Calculations on AgAlCd2S4 (space group I-42m, no. 121) with r²SCAN yield a c13 of 57.50 GPa, a c33 of 75.78 GPa, a c44 of 26.49 GPa, a Poisson's ratio from the Hill-averaged bulk and shear moduli of 0.367, a polycrystalline longitudinal sound velocity of 4.549 km s⁻¹ and a transverse acoustic velocity vT in polycrystalline form of 2.084 km s⁻¹.
Calculations on Br3La (space group R-3, no. 148) with LDA yield a c13 of 2.49 GPa, a c33 of 14.71 GPa, a c44 of 3.11 GPa and a Poisson's ratio from the Hill-averaged bulk and shear moduli of 0.379.
Calculations on LuAuAg (space group I4mm) with HSE yield a c13 of 67.13 GPa, a c33 of 182.8 GPa, a c44 of 43.42 GPa, a Poisson's ratio from the Hill-averaged bulk and shear moduli of 0.306, a polycrystalline longitudinal sound velocity of 3.421 km s⁻¹ and a transverse acoustic velocity vT in polycrystalline form of 1.807 km s⁻¹.
With GGA-PBEsol, we obtain for Br2ClNa3 (space group P-3m1, no. 164) a c13 of 15.97 GPa, a c33 of 36.15 GPa, a c44 of 15.97 GPa, a Poisson's ratio from the Hill-averaged bulk and shear moduli of 0.260, a polycrystalline longitudinal sound velocity of 3.679 km s⁻¹ and a transverse acoustic velocity vT in polycrystalline form of 2.096 km s⁻¹.
Calculations on KSScSe (space group R3m, no. 160) with GGA-PBEsol yield a c13 of 27.39 GPa, a c33 of 87.36 GPa, a c44 of 31.21 GPa, a Poisson's ratio from the Hill-averaged bulk and shear moduli of 0.239, a polycrystalline longitudinal sound velocity of 5.128 km s⁻¹ and a transverse acoustic velocity vT in polycrystalline form of 3.004 km s⁻¹.
With r²SCAN, we obtain for ordered In0.25Ga0.5Al0.25Sb (space group I-4, no. 82) a c13 of 37.16 GPa, a c33 of 79.20 GPa, a c44 of 38.61 GPa, a Poisson's ratio from the Hill-averaged bulk and shear moduli of 0.252, an empirical-model Hv of 4.616 GPa and a polycrystalline longitudinal sound velocity of 4.202 km s⁻¹.
With GGA-PBEsol, we obtain for Li2MgPbS4 (space group I-42m, no. 121) a c13 of 31.61 GPa, a c33 of 44.54 GPa, a c44 of 19.82 GPa, a Poisson's ratio from the Hill-averaged bulk and shear moduli of 0.334, a polycrystalline longitudinal sound velocity of 4.091 km s⁻¹ and a transverse acoustic velocity vT in polycrystalline form of 2.042 km s⁻¹.
Calculations on CoMnP (space group P-62m, no. 189) with GGA-PBEsol yield a c13 of 147.8 GPa, a c33 of 336.8 GPa, a c44 of 133.3 GPa, a maximum spin magnetic moment on a single atom of 2.572 μ_B, a Poisson's ratio from the Hill-averaged bulk and shear moduli of 0.273 and a polycrystalline longitudinal sound velocity of 7.130 km s⁻¹.
With r²SCAN, we obtain for AlNb2 (space group I4/mmm, no. 139) a c13 of 110.7 GPa, a c33 of 228.4 GPa, a c44 of 34.24 GPa, a Poisson's ratio from the Hill-averaged bulk and shear moduli of 0.361, a polycrystalline longitudinal sound velocity of 5.710 km s⁻¹ and a transverse acoustic velocity vT in polycrystalline form of 2.666 km s⁻¹.
Calculations on Cr2Ir5Ni (space group I4/mmm, no. 139) with GGA-PBEsol yield a c13 of 220.5 GPa, a c33 of 506.1 GPa, a c44 of 245.3 GPa, a maximum spin magnetic moment on a single atom of 1.656 μ_B, a Poisson's ratio from the Hill-averaged bulk and shear moduli of 0.238 and a polycrystalline longitudinal sound velocity of 5.791 km s⁻¹.
Calculations on MgPb4Se2Te3 (space group I4mm, no. 107) with GGA-PBEsol yield a c13 of 9.72 GPa, a c33 of 115.6 GPa, a c44 of 9.72 GPa, a Poisson's ratio from the Hill-averaged bulk and shear moduli of 0.285, a polycrystalline longitudinal sound velocity of 3.154 km s⁻¹ and a transverse acoustic velocity vT in polycrystalline form of 1.729 km s⁻¹.
With HSE, we obtain for LiSbSr (space group P63/mmc, no. 194) a c13 of 19.17 GPa, a c33 of 50.92 GPa, a c44 of 30.16 GPa, a Poisson's ratio from the Hill-averaged bulk and shear moduli of 0.176, a polycrystalline longitudinal sound velocity of 4.173 km s⁻¹ and a transverse acoustic velocity vT in polycrystalline form of 2.618 km s⁻¹.